First-principles data

crystal & symmetry & case & functional & remark & IP [eV] \\
\hline
KGeF3 & P2_1/m & (0 1 0) facet, 11.2 Å thick film & DFT (PBEsol) & - & 5.86 \\
Cs2TlAs & Amm2 & (0 1 0) facet, 5.6 Å thick film & HSE12 & - & 1.81 \\
CaMgGe & Pnma & (1 0 0) facet, 18.5 Å thick film & MS-PBEl & - & 2.01 \\
Zr2N2Se & P63/mmc & (10-11) surface, 12.2 Å film & DFT-LDA & - & 5.96 \\
As2O3 & C2 & sheet, 2 layers & HSE06+D3 & - & 6.65 \\
SnGe2SeTe2 & Cm & (0 1 0) facet, 6.3 Å thick film & DFT-LDA & - & 4.80 \\
TlOCl & - & Br replacing Cl (Br(Cl)) in a sheet, 1 out of 8 & HSEsol & doubtful & 8.31 \\
Ge3SiC & Cm & (0 1 0) facet, 3.7 Å thick film & HSE06 hybrid DFT & - & 5.19 \\
Zn2GaNO2 & Cmc2_1 & (1 0 0) facet, 14.4 Å thick film & HISS & - & 6.75 \\
LaAgOSe & P4/nmm & (1 0 0) facet, 8.2 Å thick film & vdW-DF2 & - & 4.24 \\
MgSnFeF6 & C2 & (100) surface, 7.9 Å film & HSE06 hybrid DFT & - & 5.84 \\
Ga5P4As & I-4m2 & (1 0 0) facet, 3.9 Å thick film & DFT (PBEsol) & - & 5.37 \\
Tl3ClBr2 & Immm & (100) surface, 11.5 Å film & r²SCAN+rVV10 & - & 5.42 \\
MnSe & P63mc & (10-10) surface, 10.8 Å film & HSE06 hybrid DFT & not the ground state & 5.42 \\
TiBr2 & - & two-dimensional crystal & DFT (PBEsol) & - & 4.33 \\
GaTaO4 & C2/m & (110) surface, 7.2 Å film & HSE12s & - & 8.42 \\